First-principles data

Task: estimate the PBEsol result for cubic Ti in Im-3m.
Answer: Fermi-level density of states 2.050 states/eV per atom and ⟨vF⟩ 3.067 10⁵ m/s

Task: estimate the PBE result for tetragonal CoMo9B6 in I4/m.
Answer: magnetic moment per atom 0.00 μ_B/atom

Task: estimate the r²SCAN result for a two-dimensional (2D) nanosheet of NbVS4.
Answer: average DOS within approximately ±0.2 eV of the Fermi level 0.835 states/eV per atom

Task: estimate the PBEsol result for tetragonal MnCo2Fe3 in P4/mmm.
Answer: V/N 11.0 Å3/atom

Task: estimate the PBE result for monoclinic SnCdSi2O7 in C2 (under biaxial strain of -1.5% in the (001) plane).
Answer: V/N 12.2 Å3/atom

Task: estimate the PBEsol result for rhombohedral Ga4AsSb3 in R3m.
Answer: E_form -0.14 eV per atom

Q: What does PBEsol+U give for trigonal CeSrO3 in P3m1 (under biaxial strain of -1% in the (0001) plane)?
A: The strain energy is 2.420 meV per atom and the avg. in-plane stress (+ = tension) is -2.568 GPa.

Task: estimate the PBE result for AlB2-type YB2 (under biaxial strain of +0.8% in the (0001) plane).
Answer: lowest ω_opt(Γ) (< 0 if imaginary) 346.8 cm-1